Computed values

Task: estimate the r2SCAN result for V on Hf's site in monoclinic HfO2 (P21/c) (charge +1).
Answer: interatomic distance r(V–O) to the 7th closest O atom 2.36 Å and k<sub>stretch</sub>(V–O) for the 7th nearest O -4.0 eV/Å²

Q: What does r2SCAN+rVV10 give for SiMeCl3 adsorbed on bare NiAl(110) (coverage 1.08 per nm², intact) (remark: at best metastable, as a reacted form is lower in r2SCAN+rVV10)?
A: The adsorbate net charge from Bader analysis is -0.05 e and the adsorbate-induced work function change is -0.09 eV.

Task: estimate the r2SCAN+rVV10 result for the reaction BuSH → SBu* + H* (by S-H scission, opening one of the surface's Si-O bonds; BuSH = butanethiol) on SiOCH, modeled as methylated amorphous SiO<sub>2</sub> with 2.8 Si-CH<sub>3</sub> and 1.4 OH per nm² (1.45 nm² cell) (remark: not checked against measurements; one patch of a glass that a learned potential made; the slab may have a lower form).
Answer: reaction energy before product desorption, relative to the separated reactants -0.40 eV

Task: estimate the transition-state theory on PBE0-D3(BJ) result for the gas-phase reaction Ga(OiPr) → Ga(OH) + propene (remark: not checked against measurements).
Answer: common logarithm of the unimolecular rate coefficient in the high-pressure limit (s⁻¹), 200 °C -15.0, common logarithm of the unimolecular rate coefficient in the high-pressure limit (s⁻¹), 300 °C -9.9 and common logarithm of the unimolecular rate coefficient in the high-pressure limit (s⁻¹), 400 °C -6.4

Q: What does PBEsol give for a single Ru adatom on the Cu_0.75Mg_0.25 top layer of Cu(111) (remark: the same calculation in r2SCAN+rVV10 missed its lab check on metal adatoms; functionals disagree on its spin; the added element's arrangement is assumed)?
A: The energy of adsorption from the free atom (negative for stable adsorption) is -4.876 eV.

Q: What does r2SCAN-D4/SMD//B3LYP-D4 with 12 explicit outer waters give for the acid dissociation [CrCl<sub>4</sub>(H<sub>2</sub>O)<sub>2</sub>]⁻ ⇌ [CrCl<sub>4</sub>(OH)(H<sub>2</sub>O)]²⁻ + H⁺ in aqueous solution (remark: the same calculation in ωB97M-V/SMD missed its lab check; the method's mean absolute error on like measurements is 2.6 log units)?
A: The pK_a at 25 °C is 8.0.

Task: estimate the harmonic transition-state theory on optB88-vdW//rev-vdW-DF2 result for the reaction Ti(HN(CH3)2)N* → TiN* + HN(CH3)2* on N/Ti-terminated TiN(100) (remark: the same calculation in rev-vdW-DF2 missed its lab check on barriers).
Answer: log10 k<sub>f</sub>(200 °C) in s⁻¹ 4.4, log10 k<sub>f</sub>(300 °C) in s⁻¹ 5.8, log10 k<sub>f</sub>(400 °C) in s⁻¹ 6.7 and log10 of the backward rate constant in site⁻¹ s⁻¹ at 300 °C and unit coverages 9.0

Task: estimate the HSE06-D3(BJ)//r2SCAN+rVV10 result for the reaction [C4H9O3P]H* + HfCl4 → [C4H9O3P]HfCl3* + HCl at a full inhibitor layer of butylphosphonic acid (bound by BuPO3H2 + OH* → PC4H10O3* + H2O; 3.4 per nm²), less one molecule per cell, on amorphous MoO<sub>3</sub> surface bearing 4.1 OH groups per square nanometer, a model of the native oxide on Mo metal (1.46 nm² cell) (remark: not checked against measurements; a structure isn't fully relaxed; one patch of a glass that a learned potential made; the reference layer relaxed to a lower form).
Answer: ΔE<sub>rxn</sub> (separated reactants → separated products) -1.26 eV

Task: estimate the PBEsol on r2SCAN+rVV10 geometries result for a vacuum-separated Hf<sub>0.5</sub>Zr<sub>0.5</sub>O<sub>2</sub> (010) slab containing 6 cation planes and constructed from the nonpolar orthorhombic structure (space group Pbcn) (indexed on a 4.9 × 5.7 × 5.2 Å cell, Hf and Zr in alternate planes, with 2 H2O taken up on each face per 26 Å² cell) (remark: not checked against measurements).
Answer: parent-crystal ΔE vs. bulk monoclinic (P21/c) 146.2 meV per cation

Q: What does transition-state theory on RPBE//r2SCAN+rVV10 give for the ligand transfer F* + Al(CH3)3 → CH3* + AlF(CH3)2, which hands CH3 to a top Sn atom (originally bonded to 6 F) on SnF4(001) (1.65 nm² cell) (remark: r2SCAN+rVV10 missed its lab check on barriers; a higher saddle may lie on the way; a lower path may exist)?
A: The log10 of the pseudo-first-order rate constant in s⁻¹ per free site, from the gas at 1 Torr and 150 °C is -11.9, the log10 of the pseudo-first-order rate constant in s⁻¹ per free site, from the gas at 1 Torr and 250 °C is -9.9 and the log10 of the pseudo-first-order rate constant in s⁻¹ per free site, from the gas at 1 Torr and 350 °C is -8.4.

Q: What does r2SCAN+rVV10 give for initially bare MgO(100) after substitution of 0.7 O per nm², each by 2 Br (1.41 nm² cell) (remark: from a provisional projection)?
A: The arithmetic mean of the Br-Mg ICOHP over added Br atoms bonded to 2 Mg is -1.04 eV and the ICOBI bond index of the Br–Mg bonds, averaged over added Br with Mg coordination number 2 is 0.16.

Q: What does LDA on r2SCAN+rVV10 geometries give for a free-standing (001) film of 6 cation layers cut from polar orthorhombic (Pca21) Hf0.5Zr0.5O2 (polar axis c, Hf and Zr in alternate planes, 1×2 cell, with 2 × (OH⁻ added on the positive face and H⁺ added on the negative face), doped with 1 Si for Hf per 53 Å² cell, dopants in the outermost cation layer at the polarization's negative face) (remark: not checked against measurements; includes a lasting rearrangement of the host)?
A: The Si solution energy E<sub>sol</sub> (α-cristobalite as source, monoclinic HfO<sub>2</sub> as by-product) is -0.733 eV per Si.

Task: estimate the ωB97M-V/SMD//B3LYP-D4 result for the second transition state of F⁻ attack on the SiBN model cluster Si(OH)<sub>3</sub>-NHBH<sub>2</sub> in aqueous solution (Si–N cleavage pathway) (3 further explicit waters, etchant at 1 mol/L, associative path; at this point: Si-N breaks and H transfer).
Answer: Wiberg bond index (WBI) for the Si-N bond to the departing group 0.12, IAO-derived charge of the silicon center 1.96 e and IAO charge on the leaving N -0.96 e

Q: What does PW6B95-D3(BJ)//ωB97X-D3(BJ) give for the vapor-phase conversion of MoO<sub>2</sub>Cl<sub>2</sub> and Si<sub>2</sub>H<sub>6</sub> into MoH(O)<sub>2</sub>Cl and SiH<sub>3</sub>SiH<sub>2</sub>Cl by exchange of ligands (remark: not checked against measurements)?
A: The ΔH‡(298 K) relative to separated reactants on the singlet surface is 102.5 kJ mol⁻¹.

Task: estimate the harmonic transition-state theory on rev-vdW-DF2 result for the reaction Sc(Me-amd)2* → Sc(CH3NC(CH3)NCH2)(Me-amd)* + H* on Al/Sc-terminated Al3Sc(111) (Me-amd: N,N'-dimethylacetamidinate) (remark: this method missed its lab check on barriers).
Answer: log10 k<sub>f</sub>(200 °C) in s⁻¹ 5.0, log10 k<sub>f</sub>(300 °C) in s⁻¹ 6.4, log10 k<sub>f</sub>(400 °C) in s⁻¹ 7.4 and log10 of the backward rate constant in site⁻¹ s⁻¹ at 300 °C and unit coverages 5.7

Task: estimate the PBEsol on rescaled r2SCAN geometries result for cleavage on the (001) plane of TiSi2 (Fddd) (C54 structure, axes b < a < c, cut between atomic planes 2.13 Å apart, with Ti and Si outermost on both sides) (remark: not checked against measurements).
Answer: relaxed work of separation W<sub>sep</sub> in the 1×1 surface cell (both surfaces combined) 4.28 J m⁻², ideal work of separation W<sub>sep</sub> to create two unrelaxed surfaces 4.29 J m⁻² and peak cohesive stress in unrelaxed cleavage, approximated by the stress at r2SCAN's peak-stress opening 36.6 GPa

Q: What does r2SCAN+rVV10 give for the band of the twist of SiH2 bonded to Ge and Si (mixed with the wag of SiH2 bonded to Ge and Si; one mode per cell) at the reacting site after the step Si2H6(g) → Si2H5* + H* (at the two atoms of one dimer (bare Si and bare Ge)) on clean Si(001)-2×1 (2.4 nm² cell) (remark: the product may have lower forms)?
A: The share of the assigned vibration in the band is 44 %.

Q: What does r2SCAN give for polar o-phase (Pca21) HfO<sub>2</sub> containing uncompensated O vacancies at a site concentration of 1.56% (stress-free, Hf32O63 cell) (remark: not checked against measurements)?
A: The B<sub>H</sub> is 220 GPa and the arithmetic mean of the Voigt and Reuss shear moduli is 117 GPa.

Task: estimate the r2SCAN+rVV10 result for cation-codoped polar orthorhombic HfO<sub>2</sub> containing Al (6.25% of cation sites) and Nb (6.25% of cation sites) ((001) film at -2% biaxial strain, one quasi-random Hf28Al2Nb2O64 cell).
Answer: effective coordination number (ECN) of O 3.3 and average length of bonds to O 2.090 Å

Q: What does HSE06 give for N on O's site in amorphous In-Zn oxide (In:Zn = 1:2) (at an O site originally bonded to Zn at 1.93 Å, Zn at 2.07 Å, Zn at 2.07 Å, Zn at 2.15 Å, Zn at 2.16 Å) (remark: a learned potential made the glass; not checked against measurements, and a related check on crystals missed; a single hole may be bound too weakly; one site in one model)?
A: The correlation energy U is -0.37 eV.

Task: estimate the r2SCAN+rVV10 result for a neutral Si atom on Ge's site in H-passivated Ge(001)-(2×1) (1.28 nm² cell).
Answer: average bond length between a Si atom in the sixth atomic layer and its host neighbors 2.41 Å and mean length of the Si atom's bonds to the host (in the ninth atomic layer) 2.41 Å

Task: estimate the ωB97M-V/SMD//B3LYP-D4 with no outer waters result for the [PO(OH)<sub>3</sub>] species in an aqueous medium (tetrahedral, singlet).
Answer: E<sub>HOMO</sub> -11.412 eV, LUMO eigenvalue (state may have diffuse character) 0.733 eV, implicit solvation energy -77.5 kJ mol⁻¹ and dipole moment 5.14 D

Task: estimate the r2SCAN with HSE06 band edges result for a F interstitial (F<sub>i</sub>) in cubic BAs (F-43m) (in the growth that favours it most, with chemical potentials relative to the elements of -3.92 eV for F) (remark: a lower state may be missing; not checked against measurements).
Answer: formation energy E<sub>f</sub> of the defect with charge +1 for a Fermi level at the top of the valence band 4.05 eV, formation energy E<sub>f</sub> of the defect with charge 0 for a Fermi level at the top of the valence band 4.85 eV, formation energy E<sub>f</sub> of the defect with charge -1 for a Fermi level at the top of the valence band 5.88 eV and formation energy for E<sub>F</sub> in the middle of the band gap 4.85 eV

Task: estimate the PBE0-D3(BJ)//ωB97X-D3(BJ) result for the reaction WF<sub>3</sub>Cl<sub>2</sub>(g) → WF<sub>3</sub>Cl(g) + Cl(g) (remark: not checked against measurements; a ground state's spin is unsure).
Answer: bond strength (BDE, 0 K) 3.54 eV

Q: What does ωB97M-V//r2SCAN+rVV10 give for ZnEt2 adsorbed on amorphous Al2O3 with 7.2 F per nm² (coverage 0.45 per nm², reacted: split into ZnC2H5 (on O) and C2H5 (on Al), 1 Zn-C bond opened) (remark: not checked against measurements; one small patch, and a learned potential made the glass; the surface is metastable, as it has a lower form; other products may be lower)?
A: The energy change on reactive adsorption of the gas-phase molecule (negative if exothermic) is -1.72 eV.

Task: estimate the r2SCAN+rVV10//rev-vdW-DF2 result for CH<sub>2</sub>C adsorbed on O-precovered Ir(111) with 3.9 O atoms per nm² (1.03 nm² cell) (remark: the same calculation in rev-vdW-DF2 missed its lab check on clean surfaces).
Answer: ΔE<sub>f</sub> [CH<sub>4</sub>(g)/H<sub>2</sub>(g) reference] 1.67 eV and change in E<sub>ads</sub> with respect to the pristine surface (positive = less strongly bound) 0.26 eV

Q: What does PBE0-D3(BJ)//ωB97X-D3(BJ) give for the reaction GaCl<sub>2</sub>(NH<sub>2</sub>)(g) + e⁻ → GaCl(NH<sub>2</sub>)⁻(g) + Cl(g) (remark: not checked against measurements)?
A: The thermochemical threshold at 0 K is 2.09 eV.

Q: What does PBEsol + Boltzmann transport with electron-phonon scattering give for β-LiPb (Pm-3m) (remark: the same calculation in r2SCAN missed its lab check on Hall coefficients for a constant mean free path; the lattice has imaginary phonons at 295 K in one or more functionals; may not be converged; the phonons aren't converged)?
A: The ordinary R<sub>H</sub> at 295 K (low-field limit, negative if electron-like) is 0.011 ×10⁻¹⁰ m³/C.

Q: What does rev-vdW-DF2 give for isolated Sn adatom on an unsupported GaS monolayer (remark: not checked against measurements)?
A: The q = 0 formation energy w.r.t. α-Sn is 2.42 eV.

Task: estimate the a collision-limit estimate on CCSD(T)//PBE0-D3(BJ) with Lindemann falloff result for the gas-phase reaction SiH3OCH(CH3)2 → SiH3OCHCH3 + CH3 (remark: not checked against measurements).
Answer: log10 of the upper-bound first-order rate constant (s⁻¹) at 300 °C under 100 Pa of N<sub>2</sub> -13.7

Task: estimate the RPBE result for an adsorbed Zr atom on Si/Zr-terminated Zr<sub>2</sub>Si(101) (CuAl<sub>2</sub> type) (ideal cut, lowest-energy termination) (remark: the same calculation in r2SCAN missed its lab check on pure metals' adatoms; uses lower magnetic states in which it wasn't relaxed; this ideal face wouldn't be stable in equilibrium).
Answer: migration energy E<sub>m</sub> for motion along [-1-11] 1.61 eV, activation energy for diffusion along [-1-11] (formation + migration), stoichiometric crystal at 300 °C 2.24 eV, diffusion barrier E<sub>m</sub> perpendicular to [-1-11] 2.12 eV and activation energy Q for diffusion transverse to [-1-11], formation plus migration, at exact stoichiometry and 300 °C 2.76 eV

Q: What does HSE06 on r2SCAN+rVV10 geometries give for polar orthorhombic (Pca21) HfO<sub>2</sub> with Cd on 3.12% of the cation sites and compensating vacancies on 1.56% of the O sites (stress-free, one quasi-random Hf31CdO63 cell, uniform polarization reversal through the tetragonal structure) (remark: not checked against measurements)?
A: The energy barrier to polarisation reversal, ΔE<sub>b</sub> is 62.1 meV per formula unit.